W8TiTa [No. 2] was studied in r2SCAN, where its density of states N(E) averaged over approximately EF ± 0.4 eV equals 0.484 states/eV per atom, its highest Gamma-point phonon wavenumber of the calculated cell equals 313.7 cm⁻¹ and its formation energy referenced to the C2/m phases of TiW4 and TaW4 equals -1.363 meV atom⁻¹.